{"compound": "hydroxylated α-quartz SiO2(0001) (9.7 geminal OH/nm²)", "system": "C atom (in a molecule with no bond to the surface; bonded to H, O and 2 C) of intact adsorbed iPrOH, coverage 0.70 per nm²", "method": "r2SCAN ΔSCF on r2SCAN+rVV10 geometries", "remark": "its lab check passed, but had no case like this", "C 1s binding energy (referenced to the vacuum level of the adsorbate-free surface, calibrated to one measured line) [eV]": 292.05}